DFT results

r2SCAN on r2SCAN+rVV10 geometries run on pristine am-InGaZnO4 surface, surface Ga atom (bonded to 3 O, and to Co of the adsorbate; 1.9 Å below the adsorbate-free surface's top heavy atom) beside intact adsorbed CoCp(CO)2, adsorption density 0.86 nm⁻² (remark: one small patch, and a learned potential made the glass; a bond of the surface opens) finished: Bader charge of Ga (ground state) = 1.48 e, Bader charge of Ga (with the core hole, counting its charge) = 1.68 e
DFT (r2SCAN) run on zinc-blende GaAs (F-43m), N on As's site next to a vacancy of As, charge -1 finished: Bader charge of Ga (one atom 6.0 Å from the defect's centre) = 0.65 e, Bader charge of As (one atom 6.1 Å from the defect's centre) = -0.67 e, Bader charge of Ga (one atom 6.6 Å from the defect's centre) = 0.65 e
DFT (r2SCAN) run on beta-Ga2O3, V_Ga–H_i pair, charge -2, on the Ga site with 4 O at 1.84 to 1.87 Å, the Ga site with 4 O at 1.84 to 1.87 Å and the Ga site with 4 O at 1.84 to 1.87 Å, atom: Ga with 6 O at 1.94 to 2.02 Å, part of the defect finished: Bader charge of Ga (ground state) = 1.99 e
DFT (r2SCAN) run on GaN (No. 186), hexagonal wurtzite finished: Bader charge of Ga (on the site beside 4 N) = 1.63 e, Bader charge of N (on the site beside 4 Ga) = -1.63 e